Computed values

HSE06 ΔSCF on r²SCAN geometries predicts that an O atom (neighbours Zn at 1.92 Å (which has 4 O), In at 2.00 Å (4 O), In at 2.08 Å (5 O); 2.39 Å from the defect) at an O vacancy (charge +2; the missing O was bonded to 3 In; nearest metals In at 2.4 Å, In at 2.6 Å, In at 2.9 Å, Zn at 3.1 Å and In at 4.0 Å) in low-density non-crystalline InGaZnO4 (mass density 4.75 g/cm³) (remark: not checked against measurements; a learned potential made the glass; without the cell's charged background, about 0.2 eV higher per unit of positive charge) has an O 1s XPS binding energy shift vs. the mean over O atoms in the defect-free film of 0.48 eV.